α-dibismuth trimolybdenum dodecaoxide | HSE06, corrected for spin-orbit coupling | calculated band gap 3.74 eV [experimental value: band gap = 2.88 eV]
GaTb<sub>4</sub>SbS<sub>9</sub> [Aea2, #41], using the r²SCAN-relaxed structure | an optimally tuned hybrid (remark: 4f levels left out) | calculated band gap 3.48 eV [experimental value: band gap = 2.44 eV (orthorhombic)]
sodium telluride [Fm-3m, #225] | optB88-vdW | calculated band gap 2.07 eV
CaMg2Bi2 [P-3m1], on the r2SCAN+rVV10 structure | PBE0 | calculated band gap 1.63 eV
witherite (BaCO3) [Pnma] | PBE0 | calculated band gap 7.05 eV
potassium hexaboride [Pm-3m, #221] | B3LYP | calculated band gap 0.00 eV
CaNb2O6 [Pbcn] | B3LYP | calculated band gap 5.67 eV
Fe2Ge3 [P-4c2] | RPBE | calculated band gap 0.28 eV
scheelite-type lead molybdate | r²SCAN, corrected for spin-orbit coupling | calculated band gap 2.86 eV
La<sub>10</sub>OSe<sub>14</sub> [I4<sub>1</sub>/acd, #142], r2SCAN+rVV10 optimized structure | r²SCAN0 | calculated band gap 3.21 eV
Ba3Ho2P4S16 [Pbcn], on the r2SCAN structure | hybrid DFT (HSE06) (remark: 4f levels left out) | calculated band gap 3.41 eV
InNaTe<sub>2</sub> [I4/mcm, #140], r2SCAN+rVV10 optimized structure | G0W0@r²SCAN, plus r²SCAN's shift by spin-orbit coupling | calculated band gap 1.61 eV